DFT results

crystal	case	theory	remark	result
cluster of 3 Mo atoms on Si(100)-(2×1) whose dimers each bear one NH₂ group and one H atom, with the NH₂ groups confined to one side of the row	lowest form found, including any reaction with the surface	rev-vdW-DF2	the same calculation in r2SCAN+rVV10 missed its lab check; an atom lies within the surface; it reacts with the surface, and a lower structure may well be missing	energy per atom relative to the bulk metal 1.95 eV; binding energy per atom against free atoms (positive if bound) 4.81 eV
Ru_3 on clean Ti-terminated TiN(111)	lowest form found, unreacted with the surface	RPBE	the same calculation in r2SCAN+rVV10 missed its lab check; the slab's magnetism may be an artefact	energy per atom relative to the bulk metal 0.01 eV; binding energy per atom against free atoms (positive if bound) 5.96 eV
Pd_4 on Ru(0001)-(2×2)-O (0.25 ML, hcp sites)	lowest form found, unreacted with the surface	RPBE	the same calculation in r2SCAN+rVV10 missed its lab check; a larger cell may hold a lower, longer shape; rests on an intact structure that is metastable against reacting with the surface; this method wrongly makes the bulk metal magnetic	energy per atom relative to the bulk metal 0.41 eV
Co_5 cluster on the clean m-HfO₂(1̄11) surface	lowest form found, unreacted with the surface	GGA-PBEsol	the same calculation in r2SCAN+rVV10 missed its lab check	energy per atom relative to the bulk metal 1.96 eV; binding energy per atom against free atoms (positive if bound) 3.86 eV; energy to split into adsorbed clusters of 3 and 2 atoms 2.42 eV
a 3-atom W cluster on monolayer 1T-PtSe2	lowest form found, unreacted with the surface	r²SCAN+rVV10	this method missed its lab check; rests on an intact structure that is metastable against reacting with the surface; the flat form isn't level	energy per atom relative to the bulk metal 4.08 eV; binding energy per atom against free atoms (positive if bound) 4.28 eV
Ir_4 cluster on low-cristobalite SiO₂(101) with 4.9 single silanol groups per square nanometre	lowest form found, unreacted with the surface	GGA-PBEsol	the same calculation in r2SCAN+rVV10 missed its lab check; rests on an intact structure that is metastable against reacting with the surface	energy per atom relative to the bulk metal 3.74 eV; binding energy per atom against free atoms (positive if bound) 4.63 eV; energy to split into adsorbed clusters of 2 and 2 atoms 4.96 eV
Ni_2 cluster adsorbed on a freestanding MoS₂ monolayer with a top-side S vacancy concentration of 1/16	lowest form found, unreacted with the surface	r²SCAN+rVV10	this method missed its lab check	energy per atom relative to the bulk metal 1.18 eV; binding energy per atom against free atoms (positive if bound) 3.67 eV
Rh ad-cluster of 5 atoms on Ti(0001)	lowest form found, unreacted with the surface	GGA-PBEsol	the same calculation in r2SCAN+rVV10 missed its lab check; a larger cell may hold a lower, longer shape; the program warned about an electronic state; the slab's magnetism may be an artefact	energy per atom relative to the bulk metal -0.93 eV; binding energy per atom against free atoms (positive if bound) 7.61 eV; energy to split into adsorbed clusters of 3 and 2 atoms -0.01 eV
supported Pd_4 cluster on bare β-phase Mo₂N(001)	lowest form found, unreacted with the surface	RPBE	the same calculation in r2SCAN+rVV10 missed its lab check; this method wrongly makes the bulk metal magnetic	energy per atom relative to the bulk metal -0.11 eV
Co_6 on ML 1T-HfS₂	lowest form found, unreacted with the surface	r²SCAN+rVV10	this method missed its lab check; a larger cell may hold a lower, longer shape; rests on an intact structure that is metastable against reacting with the surface; the reference is hcp Co, though this method puts fcc lower	energy per atom relative to the bulk metal 1.54 eV
Ru_6 cluster on the clean wurtzite ZnO(101̄0) surface	lowest form found, unreacted with the surface	GGA-PBEsol	the same calculation in r2SCAN+rVV10 missed its lab check	energy per atom relative to the bulk metal 2.32 eV; binding energy per atom against free atoms (positive if bound) 5.45 eV; energy to split into adsorbed clusters of 3 and 3 atoms 5.69 eV
a 4-atom Ir cluster on β-Si3N4(10-10) with 4.5 NH2 and 4.5 NH per nm²	lowest form found, unreacted with the surface	r²SCAN+rVV10	this method missed its lab check; a lower flat form between the capping groups may have been missed; rests on an intact structure that is metastable against reacting with the surface	energy per atom relative to the bulk metal 3.13 eV; binding energy per atom against free atoms (positive if bound) 4.45 eV; energy to split into adsorbed clusters of 2 and 2 atoms 3.93 eV
a 6-atom Co cluster on monolayer WS2	lowest form found, unreacted with the surface	r²SCAN+rVV10	this method missed its lab check; rests on an intact structure that is metastable against reacting with the surface; the reference is hcp Co, though this method puts fcc lower	energy per atom relative to the bulk metal 1.97 eV
Pd ad-cluster of 5 atoms on Cu(100)	lowest form found, unreacted with the surface	RPBE	the same calculation in r2SCAN+rVV10 missed its lab check; a larger cell may hold a lower, longer shape; rests on an intact structure that is metastable against reacting with the surface; this method wrongly makes the bulk metal magnetic	energy per atom relative to the bulk metal 0.06 eV
adsorbed Cu6 cluster on Si₀.₅Ge₀.₅(100)-(2×1) with the dangling bond of each surface dimer atom saturated by one H	lowest form found, unreacted with the surface	rev-vdW-DF2	the same calculation in r2SCAN+rVV10 missed its lab check; a larger cell may hold a lower, longer shape; rests on an intact structure that is metastable against reacting with the surface	energy per atom relative to the bulk metal 1.14 eV; binding energy per atom against free atoms (positive if bound) 2.46 eV; energy to split into adsorbed clusters of 4 and 2 atoms 1.00 eV; energy to split into adsorbed clusters of 3 and 3 atoms 1.29 eV
5-atom molybdenum nucleus on the surface of monolayer MoTe₂	lowest form found, unreacted with the surface	GGA-PBEsol	the same calculation in r2SCAN+rVV10 missed its lab check	energy per atom relative to the bulk metal 2.89 eV; binding energy per atom against free atoms (positive if bound) 4.23 eV